Simulation summary

unsupported 8-cation-layer (011) slab cleaved from ferroelectric o-HfO2 (Pca21), bulk P ∥ c, clean slab by r2SCAN on r2SCAN+rVV10 geometries (remark: not checked against measurements; it may have no barrier to the lower form; only metastable) -> vacuum level (VL) offset of the +P face with respect to the −P face -2.06 eV